Calculated properties

Q: What does r2SCAN+rVV10 give for P42/nmc HfO2(100) on P-4m2 AlInAs2(100) [zincblende (110)]?
A: The work of separation is 1.26 J/m², the shortest distance across is 1.72 Å and the interface dipole is -2.47 eV.